We ran r²SCAN on r²SCAN+rVV10 geometries on a surface Si atom (bonded to 3 Si, and to Cl of the adsorbate; 0.3 Å below the adsorbate-free surface's top heavy atom) beside reacted ClF3 (split into Cl (on Si) and 3 × F (on Si)) on p(2×2) asymmetric-dimer reconstruction of clean Si(100) (coverage 0.85 per nm²) (remark: other products may be lower) and found that its Bader charge of Si (ground state) is 0.64 e and its Bader charge of Si (with the core hole, counting its charge) is -0.51 e.

When a surface Si atom (bonded to 3 Co and 2 Si, and to Al of the adsorbate; level with the adsorbate-free surface's top heavy atom; one of 2 alike) beside reacted AlMe2Cl (split into CH3AlCl (on Co and Si) and CH3 (on Si)) on clean Si-Co-Si trilayer-terminated CoSi2(111) (coverage 0.91 per nm²) is calculated with r²SCAN on r²SCAN+rVV10 geometries (remark: other products may be lower), the Bader charge of Si (ground state) is 0.28 e and the Bader charge of Si (with the core hole, counting its charge) is -0.59 e.

When a surface Si atom (bonded to 2 O and C; 1.8 Å below the adsorbate-free surface's top heavy atom) beside reacted atomic H (turned into CH4 (with CH3 from the slab, with no bond to the surface)) on amorphous SiO2 with 4.1 Si-CH3 per nm² (coverage 0.69 per nm²) is calculated with r²SCAN on r²SCAN+rVV10 geometries (remark: one small patch, and a learned potential made the glass; other products may be lower), the Bader charge of Si (ground state) is 2.31 e, the Bader charge of Si (with the core hole, counting its charge) is 2.24 e, the local spin moment of Si (ground state) is 0.29 μB and the local spin moment of Si (with the core hole) is 0.35 μB.

When the B_Si–F_O complex in disilicon dinitride oxide (Si2N2O) in Cmc2_1 (charge 0, atom: Si with 1 F at 1.61 Å and 3 N at 1.70 to 1.71 Å, 1.6 Å from the defect) is calculated with r²SCAN, the Bader charge of Si (ground state) is 3.13 e and the change in the Bader charge of Si (from the perfect crystal) is 0.00 e.

We ran r²SCAN on B on C's site next to a vacancy of C in 4H-SiC in P63mc (4H polytype, charge -1, on the C site with 4 Si at 1.89 Å) and found that its Bader charge of Si (one atom 1.2 Å from the defect's centre) is 1.80 e, its Bader charge of Si (mean over 2 atoms 2.3 Å from the defect's centre) is 1.96 e, its Bader charge of Si (mean over 2 atoms 2.5 Å from the defect's centre) is 2.55 e, its Bader charge of C (one atom 2.7 Å from the defect's centre) is -2.74 e, its Bader charge of C (mean over 3 atoms 2.8 Å from the defect's centre) is -2.75 e and its Bader charge of Si (one atom 3.1 Å from the defect's centre) is 1.88 e.

When a Si atom (in C4H12NSi; bonded to N and 2 C, and to O of the surface) of the adsorbed product of the step O-H* + SiMe2(NMe2)2 → O-SiMe2(NMe2)* + HNMe2 on hydroxylated α-Al2O3(0001), with 15.3 bridging OH per nm² (coverage 0.73 per nm²) is calculated with r²SCAN on r²SCAN+rVV10 geometries (remark: the product may have lower forms), the Bader charge of Si (ground state) is 2.98 e, the Bader charge of Si (with the core hole, counting its charge) is 2.50 e and the adsorbate's gain of Bader electrons with the core hole (which overstates the charge transfer) is 0.26.

We ran r²SCAN on r²SCAN+rVV10 geometries on a Si atom (bonded to 2 C and 2 Cl) of intact adsorbed SiMe2Cl2 on bare RuAl(110) (coverage 1.00 per nm²) (remark: at best metastable, as a reacted form is lower) and found that its Bader charge of Si (ground state) is 2.80 e, its Bader charge of Si (with the core hole, counting its charge) is 1.82 e and its adsorbate's gain of Bader electrons with the core hole (which overstates the charge transfer) is 0.65.

When the O_i–O_i complex in β-silicon nitride in P6_3/m (charge 0, on the N site with 3 Si at 1.73 to 1.74 Å) is calculated with r²SCAN, the Bader charge of Si (one atom 1.5 Å from the defect's centre) is 3.10 e, the Bader charge of N (one atom 1.5 Å from the defect's centre) is -0.68 e, the Bader charge of Si (one atom 1.8 Å from the defect's centre) is 3.13 e, the Bader charge of Si (one atom 2.2 Å from the defect's centre) is 3.10 e, the Bader charge of N (one atom 2.7 Å from the defect's centre, the lower in value of 2 sorts there) is -2.23 e and the Bader charge of N (one atom 2.7 Å from the defect's centre, the higher in value of 2 sorts there) is -1.10 e.

When a Si atom (bonded to 3 H and N) of gaseous (di-sec-butylamino)silane (SiH3(NsBu2)) (isolated molecule) is calculated with r²SCAN on r²SCAN+rVV10 geometries, the Bader charge of Si (ground state) is 2.73 e and the Bader charge of Si (with the core hole, counting its charge) is 2.11 e.

When a surface Si atom (bonded to 4 Ti and 3 Si, and to Si of the adsorbate; level with the adsorbate-free surface's top heavy atom) beside reacted SiH2(NHtBu)2 (split into C8H21N2Si (on Si and Ti) and H (on Si)) on clean (001) face of TiSi2 in the C54 structure (coverage 0.64 per nm²) is calculated with r²SCAN on r²SCAN+rVV10 geometries (remark: the thin slab distorts; the surface is metastable, as it has a lower form; other products may be lower), the Bader charge of Si (ground state) is -0.38 e and the Bader charge of Si (with the core hole, counting its charge) is -1.40 e.

When a surface Si atom (bonded to 4 Ni and Si, and to Sn of the adsorbate; level with the adsorbate-free surface's top heavy atom) beside intact adsorbed SnCl4 on bare NiSi(010), in the setting Pnma, whose b is the shortest axis (coverage 0.89 per nm²) is calculated with r²SCAN on r²SCAN+rVV10 geometries (remark: the thin slab distorts; the surface is metastable, as it has a lower form; partly dissociated, with a bond stretched by over 18%; at best metastable, as a reacted form is lower), the Bader charge of Si (ground state) is 0.26 e and the Bader charge of Si (with the core hole, counting its charge) is -0.51 e.

We ran r²SCAN on Si diffusion by exchange with a vacancy in hafnium nitride (HfN) in Fm-3m (on Hf's site, paired with a vacancy of Hf) and found that its Bader charge of Si (at the transition state) is 3.08 e, its magnetic moment of Si (at the transition state) is 0.0 μB, its relaxation volume (at the transition state) is 1.4 Å³ and its shortest Si-N distance (at the transition state) is 1.71 Å.

We ran r²SCAN on r²SCAN+rVV10 geometries on a Si atom (in SiH; bonded to H, and to 4 Mo of the surface) of reacted SiH4 (split into SiH (on Mo) and 3 × H (on Mo)) on pristine Mo(110) (coverage 0.89 per nm²) (remark: other products may be lower) and found that its Bader charge of Si (ground state) is 0.48 e, its Bader charge of Si (with the core hole, counting its charge) is -0.26 e and its adsorbate's gain of Bader electrons with the core hole (which overstates the charge transfer) is 1.41.

We ran r²SCAN on the Si_In–H_i complex in bixbyite indium oxide (charge +2, on the In site with 6 O at 2.13 to 2.23 Å, atom: Si with 4 O at 1.67 to 1.69 Å, part of the defect) and found that its Bader charge of Si (ground state) is 3.16 e.

We ran r²SCAN on r²SCAN+rVV10 geometries on a surface Si atom (bonded to 2 Si and Ge, and to O of the adsorbate; 1.3 Å below the adsorbate-free surface's top heavy atom) beside adsorbed atomic O on H-terminated Si0.5Ge0.5(100)-(2×1) (one H per dimer atom) (coverage 0.82 per nm²) (remark: one random arrangement of the alloy; a bond of the surface opens) and found that its Bader charge of Si (ground state) is 1.01 e and its Bader charge of Si (with the core hole, counting its charge) is -0.04 e.

When a Si atom (bonded to O and 3 C) of intact adsorbed SiMe3(OMe) on TiN(100) (clean surface) (coverage 0.86 per nm²) is calculated with r²SCAN on r²SCAN+rVV10 geometries (remark: the hole is probably overscreened in this small cell), the Bader charge of Si (with the core hole, counting its charge) is 2.16 e and the adsorbate's gain of Bader electrons with the core hole (which overstates the charge transfer) is 0.58.